DFT results

MoTiSiC₃ (#156) by LDA → density of states within about 0.4 eV of the Fermi energy 0.256 states/eV per atom
Ni₂PdPt₂Fe₅ (#99), substitutional molybdenum on the iron site (next to 4 Fe and 8 Ni), 20% Mo by LAK → density of states within about 0.4 eV of the Fermi energy 0.615 states/eV per atom, near-EF spin polarization -43.76 %, net spin magnetic moment per cell 15.21 Bohr magnetons, largest single-site spin moment (m_max) 3.292 Bohr magnetons
NaFrH₂(100) (#129), 4.5 Å film by r²SCAN → EA 0.54 eV
gamma-WO₃, substitutional magnesium on the tungsten site (site 1 of 2), 1 in 8 by PBEsol → energy of substitution 8.29 eV
Ta2Ni3Zn (P63/mmc), W substituting for Ta, 1 in 12 by optB88-vdW (remark: doubtful: it includes the strain energy of another functional's geometry) → energy of substitution 0.59 eV
Al₃In₂P₅(100) (#5), 8.9 Å film by PBEsol → EA 3.70 eV
Ag₂TiHf(110) (#99), 7.1 Å film by r2SCAN+SOC → density of states within about 0.2 eV of the Fermi energy 1.011 states/eV per atom
α-MoNiO₄, substitutional niobium on the molybdenum site (site 1 of 2), 1 in 4 by DD-r2SCANH → calculated width of the largest electronic gap close to EF 2.794 eV, net spin magnetic moment per cell 7 Bohr magnetons, largest single-site spin moment (m_max) 1.717 Bohr magnetons; vs expt.: undoped MoNiO4 (C2/m): optical gap 2.81 eV (powder, UV-Vis diffuse reflectance)
Mg3HfAu4 (P4/mmm), (110) surface, 4.6 Å film by HSE06 → calculated energy gap 0.00 eV
SnPbSe₂, two-dimensional (2D) nanosheet by HSE06 (remark: doubtful) → ionization potential 6.02 eV
Al₃Tl₃Se₄Te₂ (#8) by PET-OMAD-S+D3(BJ) (machine-learned potential) → Hill shear modulus 16.25 GPa, Hill Young's modulus EH 41.90 GPa, highest phonon frequency at q = 0 for the cell used in the calculation 424.0 cm⁻¹, Voigt-Reuss-Hill Poisson ratio ν_VRH 0.290
SnCuNb(010) (#62), 7.8 Å film by r²SCAN → work function φ 4.25 eV
CuScBaSe₃ (#11), substitutional bromine on the selenium site (next to 1 Cu and 2 Sc), 1 in 12 by HISS → calculated width of the largest electronic gap close to EF 1.253 eV, calculated gap between the highest occupied and lowest unoccupied levels 0.000 eV
AuBa₃, thin film exposing the (112̄0) face, about 14 Å thick, with Cu for the outermost Au by r²SCAN → work function φ 2.37 eV
Bi₃AsTe₃(010) (#11), 8.6 Å film by PBEsol → surface energy per unit area 0.31 J m-2
Cd6S5Se (C222), neutral Se-on-S antisite (site 2 of 3), 24-atom cell by r²SCAN → mean radial displacement of the defect's first coordination shell (positive outward) 0.080 Å, maximum host-atom displacement Δr_max 0.085 Å
Sb6S2Se2Te5 (P-1), neutral Se-on-Sb antisite (next to 1 S), 30-atom cell by HSE06+D3(BJ) → density of states within about 0.4 eV of the Fermi energy 0.121 states/eV per atom
ZnHgBe₂Te₄ (#156), substitutional antimony on the tellurium site (next to 1 Be and 3 Zn), 1 in 16 by HSE06 → calculated width of the largest electronic gap close to EF 1.363 eV, calculated gap between the highest occupied and lowest unoccupied levels 0.000 eV
Ir₁₂Fe₃Mo (#123) by PBEsol (remark: not the ground state) → E_f -0.09 eV/atom
Cu₂AgNi (#166) by LDA (remark: doubtful: it includes the strain energy of another functional's geometry) → E_f 0.16 eV/atom
ScHfZr2 (Pnma) by PET-OMAD-S (machine-learned potential) → E_f -0.01 eV/atom
PdCs₂Te₂ (#55), substitutional gold on the palladium site, 1 in 8 by r2SCAN+SOC (remark: doubtful: it includes the strain energy of another functional's geometry) → energy of substitution 0.84 eV
ZnCu₃Pt (#12) by HSE06 → calculated energy gap 0.00 eV
Zr₅Ge₄ (#193), substitutional molybdenum on the zirconium site (8-fold site), 1 in 20 by LDA (remark: doubtful: it includes the strain energy of another functional's geometry) → energy of substitution 0.95 eV
Sc₂Ge(001) (#129), 7.4 Å film by r²SCAN → density of states within about 0.2 eV of the Fermi energy 0.374 states/eV per atom
PbCaBa(101) (#129), 17.8 Å film by HISS → EA 3.85 eV
LiNbO2 (P63/mmc), Pd substituting for Nb, 1 in 8 by HSE06 → net spin magnetic moment per cell 1 Bohr magnetons, largest single-site spin moment (m_max) 0.190 Bohr magnetons
BaAg2Sb2 (Cmme), La substituting for Ba, 1 in 6 by r²SCAN → density of states within about 0.4 eV of the Fermi energy 0.260 states/eV per atom
Zn₄CdSe₄Te (#160) by Stillinger-Weber (force field) → Hill shear modulus 28.92 GPa, Hill Young's modulus EH 76.01 GPa, C11 125.3 GPa, C12 55.77 GPa, C13 41.45 GPa, C33 95.13 GPa
ZnHgBeTe₃(010) (#44), 4.3 Å film by MS1 (remark: doubtful: it includes the strain energy of another functional's geometry) → surface energy per unit area 0.18 J m-2
CuRbTe₃ (#15), substitutional cadmium on the copper site, 1 in 6 by PET-OMat-S (machine-learned potential) (remark: doubtful: it relaxed to a cell whose proportions differ from the given one's by over 8%) → energy of substitution -0.37 eV
NaCl-type RaO(110), 4.0 Å film by N12-SX → ionization potential 3.42 eV